DFT results

r²SCAN+SOC run on Al3N2As (space group Imm2), (100) surface, 6.6 Å film (remark: doubtful: it includes the strain energy of another functional's geometry) finished: surface energy = 1.02 J/m2
DFT (PBEsol) run on Sn3PtS7Se (space group R3m), P_Se defect, 1 out of 4 finished: net spin moment of the cell = 1 μB, largest spin moment on one atom = 0.304 μB
rev-vdW-DF2 run on ordered MoS0.25Se1.75 (space group P3m1), Se_Mo^0 defect (site 4 of 4), 36-atom simulation cell, with respect to the elemental phases finished: formation energy = 5.06 eV
DFT (r2SCAN) run on ZnSiPAs (space group Cc), (010) surface, 11.6 Å film finished: surface energy = 0.87 J/m2
DFT (r2SCAN) run on orthorhombic germanium monosulfide, nanosheet, 1-layer slab (remark: doubtful) finished: hole mass (harmonic mean over directions) = 0.753 m_e
vdW-DF-cx run on GeBiTe2 (space group R-3m), (11-20) surface plane, 8.3-Å-thick slab (remark: doubtful: it includes the strain energy of another functional's geometry) finished: surface energy = 0.48 J/m2
DFT (PBEsol) run on NaYPd10 (space group P6/mmm), neutral Pd vacancy (8-fold site), 36-atom cell finished: density of states within about 0.4 eV of the Fermi level = 0.849 states/eV per atom
DFT (PBEsol) run on SnGe2Si3N8 (space group Pm), Va_N^0 defect (site 1 of 8), 28-site supercell finished: mean outward shift of the defect site's first shell of neighbours = -0.086 Å, largest shift of a host atom = 0.589 Å
r²SCAN+D3(BJ)-ATM run on NaSb3F10 (space group P6_3), Va_F^0 defect (site 2 of 4), 28-site supercell finished: net spin moment of the cell = 1 μB, largest spin moment on one atom = 0.099 μB
DFT (PBEsol) run on SnPbSe2 (space group P4/mmm), Se_Pb^0 defect, 32-site supercell finished: mean outward shift of the defect site's first shell of neighbours = -0.073 Å, largest shift of a host atom = 0.074 Å
DFT (r2SCAN) run on 2H-aluminum nitride (remark: doubtful: it includes the strain energy of another functional's geometry) finished: formation energy = -1.61 eV/atom [observed: formation enthalpy -318 kJ/mol (hexagonal, 298 K)]
DFT (PBEsol) run on Fe6PbBi (space group P-6m2) finished: magnetic moment = 1.84 μB/atom
hybrid DFT (HSE06) run on germanium telluride (GeTe), Va_Te^0 defect in a sheet, 36-site supercell finished: electron affinity = 3.69 eV
DFT (r2SCAN) run on InGa2P3 (space group Cmc2_1), (110) surface plane, 3.9-Å-thick slab finished: computed smallest direct gap = 2.516 eV
DFT (PBE) run on Sc2InAlN4 (space group C2/m), Zn_Al defect, 1 out of 4 finished: lattice constant a = 10.36 Å, lattice constant b = 3.201 Å, lattice constant c = 5.548 Å, mean distance from the doped site to its 6 nearest neighbours = 2.290 Å, change in volume per atom = 1.192 %
DFT (PBE) run on MgSbSe3, nanosheet finished: electron affinity = 4.89 eV